{"compound": "BaSrCaFeO6", "space_group": "F-43m", "system": "scandium substitutional on calcium, site fraction 1/4", "method": "MS-B86bl", "DOS near EF (about ±0.4 eV) [states/eV per atom]": 0.321, "spin polarization near the Fermi level [%]": -77.29, "total spin magnetic moment of the cell [μB]": 15, "maximum atom-resolved spin moment [μB]": 2.296}